{"formula": "ordered SrSi0.25Ge0.75", "sg": "Pmm2", "case": "point defect Zn_Ge (site 3 of 3), 1 in 12", "xc": "HSE06", "energy of substitution [eV]": 0.69}
{"formula": "IrCoNiAl3", "sg": "Amm2", "case": "neutral point defect V_Co, 24-atom cell", "xc": "BEEF-vdW", "electronic DOS in a window of about ±0.4 eV centered on the Fermi energy [states/eV per atom]": 0.400, "spin polarisation of the electronic states near the Fermi level [%]": 1.39, "net spin magnetization integrated over the cell [Bohr magnetons]": 0.433, "largest local spin magnetic moment μ_spin [Bohr magnetons]": 0.166}
{"formula": "Pd3CuGa2", "sg": "P4/mmm", "case": "(110) surface, 8.9 Å film", "xc": "r2SCAN", "specific surface energy [J/m^2]": 1.04}
{"formula": "Nb2WSe4S2", "sg": "Cm", "xc": "r²SCAN+D3(BJ)", "average nearest-neighbor distance around Se (CN = 3) [Å]": 2.612, "average nearest-neighbor distance around S (CN = 3) [Å]": 2.426}
{"formula": "FeAlF6", "sg": "P-31c", "case": "neutral point defect V_Fe, 48-atom cell", "xc": "r2SCAN", "net spin magnetization integrated over the cell [Bohr magnetons]": 28, "largest local spin magnetic moment μ_spin [Bohr magnetons]": 4.201}
{"formula": "CdPbP2", "sg": "I-42d", "xc": "PET-MAD-S 1.6+D3(BJ) (machine-learned potential)", "cell volume per atom [A^3/atom]": 26.6}
{"formula": "CaGe2O5", "sg": "Pbam", "case": "point defect Cd_Ge (5-fold site), 1 in 8", "xc": "B1WC", "computed largest Eg near the Fermi energy [eV]": 2.836, "computed HOMO-LUMO gap [eV]": 1.321}
{"formula": "RuIr4", "sg": "R-3m", "case": "(10-11) surface, 9.3 Å film", "xc": "LDA", "E_vac − EF [eV]": 5.32}
{"formula": "Pb3Sn2S2Te3", "sg": "Cm", "case": "(010) surface, 8.7 Å film", "xc": "HISS+SOC", "ionization potential (IP) [eV]": 4.90}
{"formula": "TiMoPd6", "sg": "Pmm2", "case": "neutral point defect Mo_Ti, 32-atom cell", "xc": "PBEsol", "electronic DOS in a window of about ±0.4 eV centered on the Fermi energy [states/eV per atom]": 0.703}
{"formula": "Mg3Y3PtSi2", "sg": "P-62m", "case": "(10-10) surface, 6.2 Å film", "xc": "PBEsol", "specific surface energy [J/m^2]": 1.43}
{"formula": "CuAg3Bi2O8", "sg": "P-1", "xc": "PBEsol", "average nearest-neighbor distance around Ag (CN = 4) [Å]": 2.062}
{"formula": "C11b Ti2Pd", "case": "point defect Na_Ti, 1 in 18", "xc": "HISS", "electronic DOS in a window of about ±0.4 eV centered on the Fermi energy [states/eV per atom]": 0.531}
{"formula": "Nb5CrCN5", "sg": "Pm", "case": "Ta substituting for Nb (site 2 of 5), 1 in 10", "xc": "rMS-RPBEl", "remark": "not the ground state", "electronic DOS in a window of about ±0.4 eV centered on the Fermi energy [states/eV per atom]": 0.380, "spin polarisation of the electronic states near the Fermi level [%]": 5.66, "net spin magnetization integrated over the cell [Bohr magnetons]": 5.958, "largest local spin magnetic moment μ_spin [Bohr magnetons]": 2.929}
{"formula": "Sc2Ga3AlN6", "sg": "Cmmm", "case": "(010) surface, 6.4 Å film", "xc": "HSE06", "CBM depth below vacuum [eV]": 3.11}
{"formula": "SnSiS2Te2", "sg": "P21", "xc": "HSE06+D3(BJ)", "photon energy at which the absorption coefficient reaches 10 μm⁻¹ [eV]": 2.466, "optical reflectivity at a wavelength of 589 nm [%]": 24.42, "n at 589 nm": 2.954, "extinction coefficient at 589 nm": 0.005, "n at 193 nm": 2.219, "extinction coefficient at 193 nm": 1.639}